First-principles data

single W adatom on the Ru_0.75Mn_0.25 top layer of Ru(0001) by r2SCAN+rVV10 (remark: not checked against measurements; the added element's arrangement is assumed) -> lowest hopping diffusion barrier 1.433 eV
isolated Rh adatom on two pseudomorphic Cu layers grown on Rh(111) by r2SCAN+rVV10 (remark: not checked against measurements; the program warned about an electronic state; the slab's magnetism may be an artefact; the added element's arrangement is assumed) -> lowest hopping diffusion barrier 0.118 eV, barrier for replacement of a surface-layer atom by the adatom (exchange process) 0.255 eV
single molybdenum adatom on molybdenum (110) with aluminum on a quarter of the top-layer lattice sites by PBEsol (remark: not checked against measurements; the added element's arrangement is assumed) -> lowest hopping diffusion barrier 1.379 eV
a single Mo adatom on Mg(0001) by PBEsol (remark: the same calculation in r2SCAN+rVV10 missed its lab check on barriers) -> lowest hopping diffusion barrier 0.054 eV, barrier for replacement of a surface-layer atom by the adatom (exchange process) 0.153 eV
Ag adatom on W(110) by RPBE (remark: the same calculation in r2SCAN+rVV10 missed its lab check on barriers) -> lowest hopping diffusion barrier 0.159 eV
single Mo adatom on the Co_0.75W_0.25 top layer of Co(0001) by r2SCAN+rVV10 (remark: not checked against measurements; the added element's arrangement is assumed) -> lowest hopping diffusion barrier 0.296 eV
Ta adatom on Al(111) by PBEsol (remark: the same calculation in r2SCAN+rVV10 missed its lab check on barriers; the search for paths was incomplete; a saddle lies slightly off the traced path) -> lowest hopping diffusion barrier 0.098 eV, barrier for replacement of a surface-layer atom by the adatom (exchange process) 0.228 eV
a single Mo adatom on Ti(0001) by r2SCAN+rVV10 (remark: this method missed its lab check on barriers; functionals disagree on its spin) -> lowest hopping diffusion barrier 0.053 eV
one adsorbed copper atom on a dimerized Ge(100)-(2×1) surface whose dimer atoms each carry a single hydrogen atom by PBEsol (remark: the same calculation in r2SCAN+rVV10 missed its lab check on barriers; a lower route may have been missed; a lower site may have been missed; the adatom is metastable, as it's lower once it enters or rearranges the surface) -> lowest hopping diffusion barrier 0.535 eV, hopping diffusion barrier E_hop along the next-easiest direction after the easiest 0.535 eV
isolated Mn atom on H–Si(111) with one H bonded to every outermost Si atom by HSE06//r2SCAN+rVV10 (remark: the same calculation in r2SCAN+rVV10 missed its lab check on barriers; the adatom is metastable, as it's lower once it enters or rearranges the surface; the program warned about an electronic state) -> lowest hopping diffusion barrier 0.046 eV
Ru adatom on Re(0001) by RPBE (remark: the same calculation in r2SCAN+rVV10 missed its lab check on barriers) -> lowest hopping diffusion barrier 0.532 eV
single Co adatom on a 1-ML pseudomorphic Ni overlayer on Cu(100) by PBEsol (remark: not checked against measurements; the added element's arrangement is assumed) -> lowest hopping diffusion barrier 1.104 eV, barrier for replacement of a surface-layer atom by the adatom (exchange process) 0.495 eV
single F adatom on clean NiSi(010) (Pnma setting with b as the shortest axis) by rev-vdW-DF2 (remark: the same calculation in r2SCAN+rVV10 missed its lab check on barriers; probably depends on the cell's size; the thin slab distorts; the surface is metastable, as it has a lower form) -> lowest hopping diffusion barrier 0.870 eV, hopping diffusion barrier E_hop along the next-easiest direction after the easiest 1.990 eV
single Ir adatom on Ir(110)-(1×2), with missing rows by PBEsol (remark: the same calculation in r2SCAN+rVV10 missed its lab check on barriers) -> lowest hopping diffusion barrier 1.337 eV, hopping diffusion barrier E_hop along the next-easiest direction after the easiest 1.606 eV
single tantalum adatom on bare TiN(111) ending in Ti by RPBE (remark: the same calculation in r2SCAN+rVV10 missed its lab check on barriers; the program warned about an electronic state; the slab's magnetism may be an artefact) -> lowest hopping diffusion barrier 0.211 eV
single Ti adatom on clean AlN(10-10) by r2SCAN+rVV10 (remark: this method missed its lab check on barriers; the adatom is metastable, as it's lower once it enters or rearranges the surface; assumes that the spin changes freely along the path) -> lowest hopping diffusion barrier 0.780 eV, hopping diffusion barrier E_hop along the next-easiest direction after the easiest 2.170 eV
Ni adatom on Ag(111) by RPBE (remark: the same calculation in r2SCAN+rVV10 missed its lab check on barriers) -> lowest hopping diffusion barrier 0.053 eV
single Ir adatom on clean MgO(100) by HSE06//r2SCAN+rVV10 (remark: the same calculation in r2SCAN+rVV10 missed its lab check on barriers; assumes that the spin changes freely along the path) -> lowest hopping diffusion barrier 0.649 eV
a single Mo adatom on bare TaC(100) by RPBE (remark: the same calculation in r2SCAN+rVV10 missed its lab check on barriers) -> lowest hopping diffusion barrier 0.242 eV
single Rh adatom on clean GaAs(110) by HSE06//r2SCAN+rVV10 (remark: the same calculation in r2SCAN+rVV10 missed its lab check on barriers; it lies within the top layers, so is no ordinary adatom) -> lowest hopping diffusion barrier 0.776 eV, hopping diffusion barrier E_hop along the next-easiest direction after the easiest 1.538 eV
single tungsten atom supported on bare α-Al2O3(0001) by HSE06//r2SCAN+rVV10 (remark: the same calculation in r2SCAN+rVV10 missed its lab check on barriers; assumes that the spin changes freely along the path) -> lowest hopping diffusion barrier 0.783 eV
single Ru adatom on clean GaN(10-10) by PBEsol (remark: the same calculation in r2SCAN+rVV10 missed its lab check on barriers) -> lowest hopping diffusion barrier 0.425 eV, hopping diffusion barrier E_hop along the next-easiest direction after the easiest 1.406 eV
single W adatom on monolayer WS2 by PBEsol (remark: the same calculation in r2SCAN+rVV10 missed its lab check on barriers; the adatom is metastable, as it's lower once it enters or rearranges the surface) -> lowest hopping diffusion barrier 0.595 eV
single Mo adatom on clean NiAl(110) by r2SCAN+rVV10 (remark: this method missed its lab check on barriers; functionals disagree on its spin) -> lowest hopping diffusion barrier 0.308 eV, hopping diffusion barrier E_hop along the next-easiest direction after the easiest 0.389 eV